DFT results

tetragonal perovskite SrRuO3 (I4/mcm) by PBE => density of states within about 0.2 eV of the Fermi energy 0.451 states/eV per atom, spin polarization ratio near the Fermi energy -32.29 %